Calculated properties

When Ni2FeSbO6 (R3, #146) is calculated with HSE06, the computed lowest direct bandgap is 3.30 eV.